DFT-r2SCAN run on NdHfSi4C2N5 (Cc) finished: mass per unit volume = 5.90 g/cc, signed distance to the hull of all other phases (positive above) = 43 meV/atom
r²SCAN+rVV10 run on MnAlSi (manganese aluminum silicide) (Fdd2) finished: mass per unit volume = 4.96 g/cc, signed distance to the hull of all other phases (positive above) = 64 meV/atom, E_coh per atom = 4.29 eV per atom
DFT-r2SCAN run on CaInSn2 intermetallic (P4/mmm) finished: mass per unit volume = 6.19 g/cc, signed distance to the hull of all other phases (positive above) = 47 meV/atom, E_coh per atom = 3.13 eV per atom, electronic density of states at the Fermi level N(EF) = 0.43 per eV per atom
DFT-PBEsol run on NiCu3Ga4Al4 (P-43m) finished: mass per unit volume = 5.74 g/cc, signed distance to the hull of all other phases (positive above) = 18 meV/atom, electronic density of states at the Fermi level N(EF) = 0.29 per eV per atom
r²SCAN+rVV10 run on Ge3Te2Se (Pnma) finished: mass per unit volume = 5.69 g/cc, signed distance to the hull of all other phases (positive above) = 59 meV/atom, E_coh per atom = 3.38 eV per atom
r²SCAN+rVV10 run on Ba3Dy2Ag2O5Te2 (I4/mmm) finished: mass per unit volume = 7.28 g/cc, signed distance to the hull of all other phases (positive above) = 27 meV/atom
DFT-r2SCAN run on Tl2In2Ga2Te9 (thallium indium gallium telluride) (P-4) finished: mass per unit volume = 6.27 g/cc, signed distance to the hull of all other phases (positive above) = 32 meV/atom, E_coh per atom = 2.70 eV per atom
DFT-r2SCAN run on Nb3GaC (niobium gallium carbide) (Cmcm) finished: mass per unit volume = 8.05 g/cc, signed distance to the hull of all other phases (positive above) = -26 meV/atom, E_coh per atom = 6.53 eV per atom, electronic density of states at the Fermi level N(EF) = 0.46 per eV per atom